DFT results

With HSE06, we obtain for Rb4Pd2Se3S in Cm a transverse speed of sound in a polycrystal of 1.750 km/s and an elastic Debye temperature of 189.0 K. With PET-MAD-S 1.6 (machine-learned potential), we obtain for AlZr2Ti in P4/mmm a volume of 20.0 Å³/atom.